Calculated properties

At the r²SCAN-D4//ωB97X-D3(BJ) level, the reactant-side complex (gas-phase protolysis, SiCl₂(OH)₂ + H₂O → SiCl(OH)₃ + HCl) (spin singlet) (remark: not checked against measurements) shows a ΔH(298 K) relative to separated reactants of -31.5 kJ/mol.

At the transition-state theory with Eckart tunneling on CCSD(T)//ωB97X-D3(BJ) level, the gas-phase protolysis GeCl(OH)3 + H2O → Ge(OH)4 + HCl (remark: the same calculation in ωB97M-V missed its lab check on rates; its basis overbinds saddles with such heavy atoms, so the barrier is probably too low) shows a log₁₀[k∞(100 °C)/(cm³ molec⁻¹ s⁻¹)] of -22.2, a log₁₀[k∞(200 °C)/(cm³ molec⁻¹ s⁻¹)] of -20.6, a log₁₀[k∞(300 °C)/(cm³ molec⁻¹ s⁻¹)] of -19.6 and a log₁₀[k∞(400 °C)/(cm³ molec⁻¹ s⁻¹)] of -18.8.

According to RPBE ΔSCF on r²SCAN+rVV10 geometries, an N atom (in C6H14NSi; bonded to 2 C and Si) of reacted SiH3(NiPr2) (split into C6H14NSi (on Ta) and 3 × H (on Ta)) on clean (110) surface of tantalum (coverage 0.81 × 10¹⁴ cm⁻²) (remark: not checked against measurements; other products may be lower) has a N 1s CLS (reference: N bonded to 2 C and Si in SiH₃(NiPr₂) gas, WF of the adsorbate-free surface added) of -1.37 eV.

According to r²SCAN on HSE06 geometries, the Mn(Si) defect in Si₂N₂O (space group Cmc2₁) (charge -2, spin 5/2, about C1 symmetry, nucleus: Si with 1 O at 1.64 Å and 3 N at 1.64 to 1.75 Å, 3.21 Å from the atom with the most spin) (remark: the isotropic part lacks core polarization) has a Si-29 contact hyperfine constant of -4.05 MHz and an axial spin-dipolar term b of the ²⁹Si A-tensor (A∥ = a_iso + 2b) of -0.43 MHz.

According to RPBE//rev-vdW-DF2, the reaction Ru(C2H5)Cp(CO)2* → Ru(C2H5)(CO)2* + (Cp)* on Ru(0001) precovered with 10.1 O per nm² (A = 1.59 nm²) (remark: a lower path may have been missed; DFT didn't follow the whole path) has a transition-state energy referenced to the vapour-phase reactant of 2.14 eV.

According to r2SCAN meta-GGA, the N-O interstitial pair in Co (space group Fm3̄m) (supercell with 108 lattice sites) (remark: not checked against measurements; r2SCAN overstates cobalt's moment; only an order of magnitude, with no vibrational entropy) has a log₁₀ Keq for the pairing reaction X + Y ⇌ XY at 100 °C (dilute limit, concentrations normalized per host atom) of 3.3 and a log₁₀ Keq for the pairing reaction X + Y ⇌ XY at 400 °C (dilute limit, concentrations normalized per host atom) of 2.4.

At the DFT (PBEsol) level, the band of the Si-Si stretch of SiH2 bonded to two Si (mixed with the Si-Si stretch of SiH3 bonded to Si; one mode per cell) at the reacting site after the step Si2H6(g) → Si2H5* + H* (at the two atoms of one dimer (bare Si and bare Si)) on clean Si0.5Ge0.5(001)-2×1 (2.5 nm² cell) (remark: not checked against measurements; the product may have lower forms; rough, from few k-points) shows an integrated IR absorption intensity per cell, summed over both in-plane polarisations of 7.5 km/mol.

According to transition-state theory with Eckart tunneling on PW6B95-D3(BJ)//ωB97X-D3(BJ), the gas-phase protolysis Cu(dmap)2 + CH3OH → Cu(CH3O)(dmap) + Hdmap (Hdmap: 1-dimethylamino-2-propanol, dmap: 1-dimethylamino-2-propoxide) (remark: the same calculation in ωB97M-V missed its lab check on rates; in ωB97M-V at 300 °C it's limited by the products' separation, so only an upper bound; overstated, as the saddle lies below the reactants) has a log₁₀[k∞(100 °C)/(cm³ molec⁻¹ s⁻¹)] of -19.0, a log₁₀[k∞(200 °C)/(cm³ molec⁻¹ s⁻¹)] of -16.5, a log₁₀[k∞(300 °C)/(cm³ molec⁻¹ s⁻¹)] of -15.2 and a log₁₀[k∞(400 °C)/(cm³ molec⁻¹ s⁻¹)] of -15.0.

According to DFT (PBEsol), Ca/Nb co-substituted wurtzite GaN with cation-site fractions of 8.33% Ca and 4.17% Nb (fully relaxed, single Ga₄₂Ca₄Nb₂N₄₈ SQS) (remark: not checked against measurements) has a lattice parameter a of 3.244 angstrom and a lattice parameter c of 5.230 angstrom.

According to r²SCAN+rVV10, the etch step *GaCl2 + Cl2(g) → *GaCl2-Cl + Cl (on 1 P), where Cl is shared with Ga (Cl2 splitting its Cl-Cl bond; once the site has reacted with 2 Cl2) on bare (110) surface of GaP (in-plane cell area of 1.25 nm²) (remark: the molecule first splits at other atoms; the saddle covers only a later part of the step) has an outward dipole moment of the cell at the TS relative to the unreacted surface of -0.03 e Å.

At the harmonic transition-state theory on rev-vdW-DF2 level, the surface reaction HCOOH_ads → COOH_ads + H_ads on Ir(211) with 9.1 × 10¹⁴ cm⁻² of preadsorbed CO (A = 1.09 nm²) (remark: this method missed its lab check on clean surfaces' barriers; any barrier to entering the layer is left out) shows a log10 of the reactive sticking coefficient at 300 °C, neglecting site blocking by the layer of -5.6.

At the DD-PBE0 on HSE06 geometries level, In on Ga's site next to Mg on Ga's site in wurtzite GaN (space group P63mc) (charge 0, spin 1/2, about C1 symmetry, nucleus: Ga with 4 N at 1.91 to 1.96 Å, 1.91 Å from the atom with the most spin, the 3rd highest in isotropic coupling's size of 3 such) (remark: may not be the lowest state of this charge; the cell is far too small for this state; sensitive to the k-mesh; the isotropic part lacks core polarization) shows an A_iso(⁶⁹Ga) of -32.9 MHz and a Ga-69 dipolar hyperfine constant A_dip (A∥ = A_iso + 2A_dip) of -0.46 MHz.